{"formula": "amorphous MoO3 with 4.1 OH/nm² (model of the native oxide on Mo)", "case": "full inhibitor layer of acetic acid (bound by AcOH + OH* → C2H3O2* + H2O), 1.46 nm² supercell, coverage of 4.1 molecules/nm²", "xc": "r²SCAN+rVV10", "remark": "one patch of a glass that a learned potential made; the full layer is unfavourable at 200 °C and 100 Pa", "mean carbon-molybdenum bond length to the surface [Å]": 2.57, "mean oxygen-molybdenum bond length to the surface [Å]": 2.15, "average Bader charge on each molecule's largest adsorbed fragment [e]": -0.56, "dipole moment change per cell with respect to the uninhibited surface (positive end outward = positive) [e Å]": 1.37}
{"formula": "bare Mo(110) slab", "case": "inhibitor layer of benzotriazole (bound by benzotriazole → C6H5N3*), 1.54 nm² supercell, coverage of 0.7 molecules/nm²", "xc": "r²SCAN+rVV10", "remark": "sensitive to the site", "mean carbon-molybdenum bond length to the surface [Å]": 2.46, "mean nitrogen-molybdenum bond length to the surface [Å]": 2.13, "average Bader charge on each molecule's largest adsorbed fragment [e]": -2.49, "dipole moment change per cell with respect to the uninhibited surface (positive end outward = positive) [e Å]": 0.42}